Relaxed structures from a DFT study of Ge on Al's site at the perfect basal screw dislocation in AlN (P63mc)

They can include metastable forms and reference structures, such as a clean host or a free molecule. Learned potentials proposed many of the starting structures, and made any amorphous part.

The defect in the dipole's cell (Al287GeN288, charge -1), relaxed in r2SCAN:
576
Lattice="16.2484 -14.9327 1.5532 16.1962 14.9327 -1.5536 0 0 12.4276" pbc="T T T"
N 22.728 7.226 -0.727
Al 10.127 7.759 -0.589
Al 20.93 7.779 -0.506
N 20.934 9.675 -0.476
N 20.97 4.703 -0.389
Al 11.94 5.281 -0.378
N 11.925 7.176 -0.432
N 17.322 7.183 -0.374
Al 15.529 7.767 -0.36
N 15.528 9.663 -0.364
Al 11.926 10.241 -0.447
Al 17.324 10.251 -0.364
N 15.534 4.692 -0.272
Al 17.33 5.285 -0.287
N 17.319 12.147 -0.299
Al 15.524 12.736 -0.272
N 11.922 2.191 -0.151
N 17.299 2.2 -0.083
Al 15.522 2.793 -0.111
Ge 23.866 2.925 -0.066
Al 20.861 2.783 -0.046
N 15.552 -0.295 0.141
Al 17.344 0.3 0.139
Al 11.957 0.291 0.167
N 25.571 2.118 0.243
N 3.774 2.192 0.176
Al 29.057 2.788 0.151
N 17.35 -2.791 0.316
Al 15.563 -2.191 0.281
N 20.903 -0.368 0.284
N 22.422 2.009 0.343
N 11.969 -2.785 0.355
Al 20.934 -2.23 0.445
N 10.197 -0.306 0.351
Al 10.178 -2.192 0.492
Al 7.442 2.783 0.518
Al 25.499 5.322 0.52
N 10.177 -5.237 0.597
Al 22.686 0.252 0.558
N 7.439 4.677 0.587
Al 22.756 -4.682 0.66
N 22.74 -2.79 0.662
N 23.728 4.718 0.772
Al 23.652 7.76 0.819
N 26.379 -5.279 0.942
Al 6.538 -4.678 0.9
N 6.522 -2.776 0.941
Al 9.224 5.266 0.961
N 9.213 7.163 0.951
Al 26.379 -2.205 1.076
N 20.022 7.18 1.064
Al 12.832 7.763 1.128
N 12.833 9.654 1.113
Al 20.026 10.243 1.1
N 28.176 -2.802 1.197
Al 4.73 -2.208 1.158
N 26.396 -0.329 1.221
N 9.175 2.184 1.244
N 12.843 4.687 1.203
Al 20.033 5.28 1.17
N 14.627 7.178 1.195
Al 18.228 7.763 1.171
N 18.229 9.662 1.179
Al 14.626 10.248 1.19
Al 6.479 0.317 1.292
N 18.225 4.701 1.275
Al 14.635 5.282 1.265
N 14.626 12.143 1.266
Al 18.224 12.731 1.262
N 4.718 -0.309 1.362
N 31.774 -0.299 1.421
Al 1.115 0.295 1.448
Al 28.153 0.292 1.39
Al 12.832 2.792 1.389
N 14.614 2.197 1.46
N 19.882 2.172 1.493
Al 18.163 2.796 1.472
N 14.654 -12.739 1.65
Al 18.242 -12.142 1.687
N 12.868 -0.298 1.737
N 18.211 -0.317 1.727
Al 14.65 0.296 1.676
N 28.141 2.196 1.689
N 18.259 -10.244 1.833
Al 14.669 -9.655 1.831
N 14.66 -2.788 1.848
Al 20.003 0.285 1.775
Al 4.683 2.799 1.773
N 12.877 -10.245 1.875
Al 20.049 -9.649 1.929
N 14.665 -7.759 1.905
Al 18.253 -7.174 1.936
N 18.249 -5.286 1.936
Al 14.665 -4.681 1.917
Al 12.87 -2.192 1.884
Al 18.246 -2.206 1.873
Al 9.221 0.27 1.897
N 6.434 2.168 1.935
Al 26.33 2.791 1.856
N 20.049 -7.759 2.029
Al 12.873 -7.164 1.965
N 12.871 -5.271 1.985
Al 20.046 -4.709 2.023
N 20.023 -2.833 1.986
N 26.378 4.69 2.04
N 9.267 -7.723 2.114
N 9.238 -2.772 2.089
N 23.7 -0.362 2.133
Al 6.506 5.262 2.131
N 23.671 -5.284 2.237
Al 9.252 -4.672 2.168
Al 23.666 -7.18 2.254
Al 23.668 -2.226 2.251
N 7.46 -5.266 2.429
Al 22.752 5.16 2.422
N 22.743 7.114 2.378
Al 25.467 -4.699 2.489
Al 7.454 -2.193 2.484
Al 10.13 7.752 2.522
N 25.46 -2.815 2.585
N 10.154 4.678 2.562
Al 20.951 7.734 2.597
N 20.945 9.645 2.628
N 3.819 -2.791 2.713
N 7.499 -0.299 2.7
N 20.938 4.668 2.713
Al 11.941 5.279 2.73
N 11.927 7.172 2.676
N 17.321 7.182 2.734
Al 15.528 7.766 2.747
N 15.529 9.661 2.742
Al 11.927 10.24 2.66
Al 17.325 10.246 2.742
Al 29.078 -2.199 2.775
Al 25.4 0.282 2.778
Al 10.149 2.793 2.786
N 15.528 4.692 2.836
Al 17.325 5.286 2.821
N 17.321 12.144 2.807
Al 15.528 12.734 2.833
N 29.088 -0.304 2.92
N 2.025 -0.302 2.974
Al 3.806 0.301 2.963
Al 30.866 0.292 2.992
N 11.922 2.191 2.958
N 17.266 2.194 3.045
Al 20.865 2.741 2.984
Al 15.502 2.793 3.006
N 17.344 -12.74 3.215
Al 15.555 -12.146 3.219
Al 17.324 0.295 3.25
N 22.452 1.995 3.162
Al 29.06 2.788 3.246
N 15.537 -0.301 3.253
Al 11.957 0.29 3.274
N 3.776 2.192 3.282
N 15.567 -10.248 3.369
Al 17.357 -9.655 3.394
N 17.342 -2.796 3.432
Al 15.556 -2.195 3.391
N 20.873 -0.389 3.376
N 25.413 2.179 3.404
N 20.958 -10.237 3.482
Al 11.972 -9.655 3.457
N 11.964 -7.754 3.52
N 17.355 -7.762 3.48
Al 15.563 -7.168 3.462
N 15.56 -5.275 3.472
Al 11.967 -4.683 3.545
Al 17.355 -4.687 3.482
N 11.965 -2.792 3.462
Al 20.926 -2.246 3.548
N 10.196 -0.307 3.457
Al 22.644 0.255 3.547
Al 20.959 -7.178 3.604
N 20.959 -5.288 3.598
Al 10.176 -2.192 3.599
Al 7.442 2.783 3.626
Al 25.453 5.268 3.645
Al 10.17 -7.158 3.668
N 10.171 -5.261 3.704
N 7.44 4.677 3.695
N 22.753 -7.775 3.782
Al 22.753 -4.696 3.774
N 22.731 -2.81 3.782
Al 23.645 7.737 3.911
Al 6.537 -4.68 4.006
N 6.522 -2.779 4.048
N 23.681 4.668 4
N 26.383 -5.29 4.056
Al 23.669 2.758 4.127
Al 9.225 5.265 4.07
N 9.214 7.161 4.061
Al 26.385 -2.201 4.171
N 20.024 7.17 4.17
Al 12.832 7.763 4.236
N 12.835 9.655 4.221
Al 20.028 10.237 4.199
N 28.179 -2.802 4.303
Al 4.731 -2.207 4.264
N 26.409 -0.317 4.309
N 12.842 4.687 4.312
Al 20.029 5.266 4.267
N 14.626 7.178 4.303
Al 18.231 7.76 4.275
N 18.23 9.659 4.285
Al 14.627 10.248 4.297
Al 6.48 0.318 4.398
N 9.175 2.185 4.352
N 18.222 4.697 4.381
Al 14.634 5.282 4.375
N 14.629 12.142 4.372
Al 18.225 12.73 4.367
N 4.719 -0.31 4.468
N 31.78 -0.301 4.525
Al 28.168 0.287 4.486
Al 12.829 2.793 4.501
Al 1.12 0.294 4.553
N 14.608 2.197 4.578
N 19.91 2.182 4.592
Al 18.176 2.793 4.572
N 14.656 -12.74 4.754
Al 18.245 -12.142 4.792
N 12.865 -0.3 4.846
N 18.214 -0.31 4.835
Al 14.645 0.296 4.787
N 28.165 2.191 4.789
N 18.261 -10.244 4.939
Al 14.669 -9.654 4.936
Al 20.002 0.298 4.863
Al 4.683 2.8 4.88
Al 26.386 2.8 4.927
N 12.88 -10.245 4.983
Al 20.05 -9.648 5.037
N 14.664 -7.757 5.012
Al 18.256 -7.169 5.044
N 18.253 -5.279 5.046
Al 14.664 -4.681 5.024
N 14.658 -2.788 4.958
Al 12.868 -2.194 4.991
Al 18.245 -2.2 4.98
Al 9.222 0.272 5.003
N 6.435 2.168 5.042
N 20.05 -7.758 5.14
Al 12.871 -7.164 5.067
N 12.871 -5.271 5.09
Al 20.05 -4.695 5.138
N 20.029 -2.811 5.11
N 9.254 -7.757 5.227
N 9.238 -2.776 5.194
N 23.716 -0.329 5.197
N 26.395 4.696 5.152
Al 6.506 5.264 5.239
N 23.675 -5.283 5.349
Al 9.249 -4.678 5.27
Al 23.672 -2.205 5.344
Al 23.669 -7.179 5.364
N 7.457 -5.28 5.526
N 22.733 7.17 5.495
Al 25.469 -4.691 5.593
Al 7.455 -2.19 5.589
Al 22.733 5.26 5.555
Al 10.129 7.758 5.629
N 25.463 -2.801 5.685
N 10.154 4.679 5.67
Al 20.936 7.755 5.704
N 20.94 9.659 5.736
N 3.82 -2.795 5.814
N 7.501 -0.298 5.805
N 20.938 4.7 5.829
Al 11.941 5.281 5.839
N 11.926 7.175 5.784
N 17.321 7.181 5.84
N 15.529 9.662 5.85
Al 11.928 10.243 5.767
Al 17.324 10.249 5.846
Al 29.083 -2.2 5.879
Al 25.437 0.28 5.857
Al 10.149 2.794 5.896
N 15.531 4.692 5.944
Al 17.326 5.285 5.927
Al 15.528 7.767 5.854
N 17.321 12.146 5.913
Al 15.527 12.735 5.94
N 29.099 -0.305 6.019
N 22.635 2.147 5.982
Al 20.904 2.784 6.045
N 2.026 -0.303 6.081
Al 3.807 0.303 6.07
Al 30.877 0.292 6.094
N 11.921 2.192 6.069
Al 15.515 2.793 6.114
N 17.288 2.199 6.155
N 17.35 -12.741 6.319
Al 15.564 -12.144 6.319
Al 29.091 2.798 6.338
N 15.545 -0.296 6.362
Al 11.956 0.291 6.383
Al 17.333 0.301 6.358
N 3.776 2.192 6.389
N 15.573 -10.246 6.472
Al 17.362 -9.65 6.499
N 17.346 -2.786 6.542
Al 15.558 -2.191 6.498
N 20.932 -0.311 6.474
N 25.431 2.209 6.466
N 20.959 -10.237 6.589
Al 11.979 -9.641 6.559
N 17.358 -7.757 6.588
N 11.965 -7.743 6.626
Al 15.566 -7.163 6.566
N 15.564 -5.27 6.578
Al 11.967 -4.68 6.648
Al 17.358 -4.678 6.59
N 11.965 -2.79 6.569
N 10.197 -0.305 6.563
Al 22.698 0.335 6.589
Al 20.962 -7.17 6.712
N 20.966 -5.276 6.706
Al 10.177 -2.189 6.702
Al 20.952 -2.198 6.652
Al 7.442 2.784 6.734
Al 25.467 5.309 6.74
Al 10.167 -7.155 6.763
N 10.171 -5.257 6.803
N 7.44 4.677 6.802
N 22.753 -7.773 6.89
Al 22.759 -4.675 6.88
N 22.745 -2.781 6.885
Al 23.652 7.798 7.009
Al 6.536 -4.675 7.104
N 6.521 -2.774 7.149
N 23.688 4.723 7.096
N 26.383 -5.281 7.162
Al 23.71 2.825 7.219
Al 9.224 5.268 7.176
N 9.213 7.165 7.167
Al 26.391 -2.193 7.27
N 20.014 7.189 7.278
Al 12.832 7.766 7.343
N 12.834 9.658 7.329
Al 20.021 10.252 7.304
N 28.181 -2.798 7.408
Al 4.73 -2.205 7.367
N 26.426 -0.305 7.396
N 12.845 4.688 7.419
Al 20.018 5.29 7.378
N 14.627 7.179 7.411
Al 18.223 7.768 7.382
N 18.226 9.666 7.392
Al 14.627 10.25 7.404
Al 6.479 0.319 7.505
N 9.174 2.184 7.459
N 18.228 4.698 7.489
Al 14.637 5.282 7.483
N 14.627 12.145 7.479
Al 18.222 12.735 7.474
N 4.719 -0.308 7.574
N 31.78 -0.299 7.634
Al 28.188 0.293 7.581
Al 12.835 2.794 7.609
Al 1.12 0.295 7.66
N 14.617 2.199 7.685
N 19.996 2.211 7.674
Al 18.22 2.795 7.668
N 14.675 -12.74 7.854
Al 18.246 -12.14 7.898
N 18.248 -0.292 7.937
Al 14.65 0.299 7.895
N 28.204 2.197 7.871
N 18.262 -10.243 8.045
Al 14.68 -9.647 8.039
N 12.869 -0.297 7.952
Al 20.038 0.321 7.98
Al 4.682 2.8 7.987
Al 26.452 2.836 7.969
N 12.894 -10.236 8.08
Al 20.051 -9.646 8.143
N 14.669 -7.751 8.117
Al 14.667 -4.675 8.13
N 14.661 -2.782 8.065
Al 12.87 -2.191 8.097
Al 18.258 -2.188 8.085
Al 9.221 0.27 8.111
N 6.433 2.169 8.149
N 20.051 -7.755 8.245
Al 12.878 -7.152 8.169
Al 18.26 -7.162 8.15
N 12.874 -5.262 8.194
N 18.262 -5.268 8.152
Al 20.059 -4.674 8.242
N 20.048 -2.78 8.209
N 26.418 4.73 8.233
N 9.254 -7.724 8.332
N 9.242 -2.762 8.297
N 23.727 -0.269 8.294
Al 6.505 5.265 8.345
Al 9.256 -4.659 8.37
Al 23.676 -2.163 8.446
Al 23.669 -7.172 8.471
N 23.676 -5.273 8.454
N 7.465 -5.239 8.628
Al 22.714 5.38 8.601
N 22.715 7.262 8.572
Al 25.467 -4.677 8.697
Al 7.454 -2.191 8.695
Al 10.127 7.763 8.735
N 25.462 -2.781 8.784
N 10.154 4.679 8.776
Al 20.919 7.791 8.809
N 20.929 9.685 8.845
N 3.817 -2.784 8.92
N 7.5 -0.298 8.912
Al 25.469 0.31 8.936
N 20.948 4.741 8.932
Al 11.94 5.282 8.944
N 11.924 7.177 8.889
N 17.323 7.182 8.949
Al 11.925 10.248 8.874
Al 29.08 -2.196 8.987
N 22.687 2.224 9.001
Al 10.149 2.793 9.001
Al 17.333 5.284 9.037
Al 15.529 7.768 8.962
N 15.528 9.663 8.957
Al 17.323 10.253 8.955
N 17.318 12.149 9.021
Al 15.523 12.738 9.049
N 29.093 -0.3 9.129
N 15.539 4.692 9.052
N 2.022 -0.299 9.19
Al 3.805 0.303 9.177
Al 30.874 0.294 9.204
N 11.922 2.192 9.173
Al 15.534 2.793 9.217
Al 20.934 2.833 9.167
N 17.32 2.203 9.251
N 17.351 -12.74 9.426
Al 15.567 -12.142 9.428
Al 29.089 2.799 9.45
N 15.559 -0.291 9.465
Al 11.957 0.292 9.489
Al 17.351 0.305 9.464
N 3.774 2.193 9.497
N 25.526 2.229 9.467
N 15.574 -10.244 9.579
Al 17.363 -9.649 9.605
N 17.353 -2.781 9.643
Al 15.564 -2.188 9.603
N 20.971 -0.276 9.585
N 20.958 -10.236 9.696
Al 12.001 -9.623 9.656
N 17.359 -7.756 9.691
N 11.976 -7.729 9.728
Al 15.568 -7.16 9.674
N 15.566 -5.267 9.684
Al 17.361 -4.674 9.696
N 11.969 -2.783 9.676
N 10.197 -0.303 9.672
Al 22.741 0.395 9.73
Al 20.963 -7.168 9.816
N 20.971 -5.274 9.806
Al 11.974 -4.671 9.755
Al 10.179 -2.188 9.812
Al 20.966 -2.177 9.762
Al 7.441 2.783 9.84
Al 25.517 5.392 9.82
Al 10.185 -7.121 9.858
N 10.177 -5.233 9.904
N 7.439 4.677 9.908
N 22.754 -7.772 9.995
Al 22.762 -4.664 9.983
N 22.754 -2.765 9.984
Al 23.908 3.076 10.014
N 23.717 4.941 10.065
Al 23.657 7.78 10.119
Al 6.535 -4.673 10.217
N 26.379 -5.272 10.267
N 6.521 -2.771 10.259
Al 9.223 5.267 10.281
N 9.213 7.164 10.271
Al 26.382 -2.185 10.376
N 20.021 7.196 10.389
Al 12.832 7.766 10.449
N 12.833 9.658 10.433
Al 20.02 10.258 10.418
N 28.174 -2.791 10.516
Al 4.729 -2.205 10.475
N 26.406 -0.292 10.505
N 12.845 4.688 10.524
Al 20.032 5.295 10.496
N 14.626 7.179 10.516
Al 18.225 7.771 10.491
N 18.225 9.668 10.5
Al 14.625 10.251 10.511
Al 6.479 0.317 10.613
N 9.174 2.184 10.566
N 18.239 4.699 10.599
Al 14.637 5.282 10.587
N 14.623 12.147 10.587
Al 18.221 12.736 10.583
N 4.718 -0.307 10.681
N 31.773 -0.297 10.744
Al 28.178 0.294 10.695
Al 12.836 2.793 10.711
Al 1.115 0.296 10.769
N 14.619 2.199 10.781
N 20.025 2.212 10.787
Al 18.235 2.793 10.78
N 14.673 -12.738 10.963
Al 18.243 -12.141 11.007
N 18.258 -0.291 11.042
Al 14.653 0.3 10.997
N 28.193 2.196 10.983
Al 14.679 -9.648 11.148
N 12.872 -0.295 11.058
Al 20.059 0.31 11.106
Al 4.681 2.799 11.094
Al 26.426 2.8 11.091
N 12.891 -10.234 11.187
N 18.26 -10.243 11.153
Al 20.05 -9.647 11.249
N 14.669 -7.752 11.224
Al 14.668 -4.676 11.237
N 14.662 -2.783 11.169
Al 12.873 -2.189 11.204
Al 18.261 -2.19 11.19
Al 9.221 0.27 11.218
N 20.051 -7.757 11.348
Al 12.877 -7.153 11.282
Al 18.258 -7.167 11.256
N 12.873 -5.262 11.304
N 18.258 -5.276 11.256
Al 20.055 -4.687 11.339
N 20.044 -2.801 11.295
N 6.433 2.169 11.256
N 26.394 4.705 11.334
N 9.288 -7.667 11.431
N 9.241 -2.767 11.406
N 23.691 -0.247 11.446
Al 9.256 -4.667 11.482
Al 6.505 5.262 11.451
Al 23.668 -7.173 11.574
N 23.674 -5.275 11.556
Al 23.66 -2.156 11.559
N 7.463 -5.246 11.743
Al 22.747 5.342 11.705
Al 25.462 -4.673 11.804
Al 7.454 -2.193 11.804
N 25.453 -2.772 11.894
N 10.154 4.679 11.881
N 3.816 -2.781 12.031
N 7.499 -0.298 12.021
Al 29.074 -2.195 12.099
Al 25.453 0.246 12.085
Al 10.15 2.793 12.106
N 29.078 -0.299 12.244
N 2.022 -0.299 12.296
Al 3.805 0.301 12.285
Al 30.862 0.294 12.316
N 17.345 -12.739 12.536
Al 15.557 -12.145 12.542
N 15.569 -10.247 12.69
Al 17.359 -9.654 12.714
N 20.957 -10.237 12.802
Al 11.99 -9.641 12.769
N 17.356 -7.761 12.798
N 11.972 -7.743 12.839
Al 15.565 -7.165 12.782
N 15.563 -5.272 12.792
Al 17.358 -4.683 12.8
Al 20.96 -7.175 12.921
N 20.963 -5.284 12.911
Al 11.973 -4.673 12.866
Al 10.186 -7.123 12.985
N 22.753 -7.774 13.1
